- Hf(HF)(NH)F2/HfN(100) with mixed Hf/N termination: rev-vdW-DF2 (remark: some starts fell apart, so it may be short-lived) d_min(Hf–N), adsorbate Hf to surface N 2.09 angstrom, shortest bond from adsorbate Hf to surface Hf 3.08 angstrom, d_min(F–Hf), adsorbate F to surface Hf 2.16 angstrom, d_min(N–Hf), adsorbate N to surface Hf 2.17 angstrom, longest hafnium-fluorine bond length in the adsorbate 2.39 angstrom, fluorine–hydrogen bond length in the adsorbate 0.97 angstrom